Relaxed structures from a DFT study of a free-standing (001) film of 6 cation layers cut from tetragonal (P42/nmc) HfO2; indexed on a 3.6 × 3.6 × 5.2 Å cell, at -1.5% biaxial strain, bare

They can include metastable forms, forms that only their symmetry keeps from distorting, and reference structures, such as a clean host or a free molecule. Many lattices were held, and may come from another functional. Learned potentials proposed many of the starting structures, and made any amorphous part.

A film (12 Hf and 24 O atoms), relaxed in r2SCAN+rVV10:
36
Lattice="4.9664 0 0 0 4.9664 0 0 0 29.6" pbc="T T F"
O 0.304 3.572 7.014
O 2.982 1.063 7.219
Hf 1.528 4.826 7.929
Hf 4.146 2.37 8.171
O 2.727 3.602 8.822
O 0.694 1.281 9.102
O 0.323 3.772 9.656
O 3.29 1.437 9.991
Hf 1.773 2.66 10.567
Hf 4.503 0.185 10.946
O 3.008 3.91 11.495
O 1.073 1.238 11.895
O 0.631 3.703 12.303
O 3.661 1.046 12.725
Hf 2.139 4.77 13.255
Hf 4.908 2.29 13.653
O 3.39 3.527 14.177
O 1.466 1.231 14.615
O 1.015 3.736 14.985
O 4.058 1.439 15.423
Hf 2.539 2.676 15.947
Hf 0.342 0.196 16.345
O 3.786 3.921 16.875
O 1.85 1.263 17.297
O 1.408 3.729 17.705
O 4.44 1.057 18.105
Hf 2.944 4.781 18.654
Hf 0.708 2.307 19.033
O 4.158 3.529 19.609
O 2.158 1.195 19.944
O 1.787 3.686 20.498
O 4.721 1.364 20.778
Hf 3.302 2.596 21.429
Hf 0.954 0.141 21.671
O 4.466 3.903 22.381
O 2.177 1.394 22.586
